ordered UAs0.5P0.5 (R-3m) was studied in the Hubbard-I limit (on PBEsol, with multiplets scaled as the lanthanides' are), where its valence state of the f-block ion (Hubbard-I limit) equals 4 and its valence-band-to-f charge-transfer energy in the Hubbard-I approximation equals 0.1 eV.